{"compound": "tetragonal ordered MgGe0.5Si0.5N2", "space_group": "I-4", "method": "DFT-PBEsol", "lowest zone-center optical phonon frequency (negative if imaginary) [1/cm]": 264.3, "mean high-frequency relative permittivity": 4.817, "static refractive index n(0) averaged over directions": 2.195, "double refraction (ne − no)": 0.082}